Calculated properties

| Formula | Space group | System | Functional | Remark | Result |
|---|---|---|---|---|---|
| rhombohedral PbCdSTe | R3m | (11-20) surface, film thickness 8.4 Å | AM05 | doubtful: it includes the strain energy of another functional's geometry | surface energy 0.25 J/m² |
| Pd2Te | - | film with its surfaces parallel to the (001) planes, ≈12 Å thick, Pd → Ni substitution at the outermost Pd sites | DFT (r2SCAN) | - | density of states within about 0.2 eV of the Fermi level 0.640 states/eV per atom |
| rhombohedral Zr3TiS8 | R-3m | two-dimensional crystal, 1L | HSE06+D3 | - | ionization energy 6.89 eV |
| Y2Pt3AlGe4 | P-4m2 | Si substituting for Ge (site 3 of 3), 1 in 16 | DFT (PBEsol) | - | density of states within about 0.4 eV of the Fermi level 0.280 states/eV per atom |
| rhombohedral CuGeAsS | R3m | - | DFT (r2SCAN) | - | density of states within about 0.2 eV of the Fermi level 0.050 states/eV per atom |
| tetragonal PtCuGa4 | P4/mmm | - | DFT (PBEsol) | - | density of states within about 0.2 eV of the Fermi level 0.323 states/eV per atom |
| rhombohedral NaScIn2Cl6 | R3 | neutral indium vacancy (site 1 of 2), 30-atom supercell | DFT (r2SCAN) | - | calculated widest gap near the Fermi level 1.715 eV; calculated gap between filled and empty levels 0.477 eV |
| LaAuSi | P-6m2 | - | rMGGAC | - | calculated band gap 0.00 eV |
| monoclinic VCr6 | C2/m | - | MACE-MPA-0 (machine-learned potential) | - | volume 12.0 Å³ per atom |
| trigonal BaNbRhO6 | P312 | - | SevenNet-0 (machine-learned potential) | - | volume 15.9 Å³ per atom |
| orthorhombic MoP2 | Cmc2_1 | yttrium dopant on a molybdenum site, 1 in every 12 substituted | DFT (PBEsol) | - | density of states within about 0.4 eV of the Fermi level 0.244 states/eV per atom |
| tetragonal Nb5AlSn2 | I4/mcm | (101) surface, film thickness 11.6 Å | r2SCAN+SOC | - | calculated band gap 0.00 eV |